NiWS4 [Ibam] by r²SCAN+rVV10 => relative mass taken up as O2 in the first step 12.9 %
Cu2Se [C2/m, no. 12] by r²SCAN+rVV10 => relative mass taken up as O2 in the first step 3.9 %